First-principles data

HSE06 gives an Al–O defect pair (Al(La)–O(i)) in hexagonal La2O3 (P-3m1) (charge +1, spin 1/2, about C1 symmetry, nucleus: La with 7 O at 2.34 to 2.82 Å, 5.02 Å from the atom with the most spin) (remark: the isotropic part lacks core polarization) a ¹³⁹La Fermi contact hyperfine coupling of 9.95 MHz and a lanthanum-139 axial hyperfine parameter b (with A∥ = a + 2b) of 1.65 MHz.